Computed values

Task: estimate the r²SCAN result for IrTaO4 in I41md, #109.
Answer: K_0 265 GPa

Task: estimate the the study of adsorption in HSE06+D4 (starting from r²SCAN's structures) result for a (001)-oriented surface of AgVOF4 in P21/c, #14.
Answer: CO adsorption energy (HSE06+D4) -0.46 eV

Task: estimate the GGA-PBEsol result for a (311)-oriented surface of Ni5B2 in C2/c, #15 (spin-unpolarized).
Answer: surface energy σ 2.67 J/m^2

Q: What does r²SCAN give for a dilute Ni solute in scandium digermanide in Cmcm, #63?
A: The dilute heat of solution of Ni is 0.56 eV, the heat of solution of nickel at its solubility limit is 1.33 eV, the misfit volume of Ni is -5.1 Å3 and the E_bind(Ni–vac) is -0.31 eV.